Calculated properties

formula, case, method, remark, highest harmonic vibrational frequency of the defect atoms (host fixed) [cm⁻¹], net Bader charge of that fluorine atom [e]
F_i in a-In2O3, "charge -1, as a fluoride ion, with F bonded to In at 2.30 Å, In at 2.33 Å, In at 2.35 Å", DFT-r2SCAN, a learned potential made the glass, 305, -0.82